First-principles data

cyclo[CH(SiH3)CHCHCHCH] adsorbed on Sc/Si-terminated ScSi(010) (axes c < a < b) / rev-vdW-DF2 (remark: the program warned about an electronic state) / shortest adsorbate-to-substrate Si–Sc bond distance 2.73 Å / shortest adsorbate-to-substrate H–Sc bond distance 1.99 Å / shortest adsorbate-to-substrate C–Sc bond distance 2.64 Å / longest Si–H bond in the adsorbed species 1.71 Å / adsorbate Si–C bond length 1.98 Å / largest C-C bond length inside the adsorbate 1.49 Å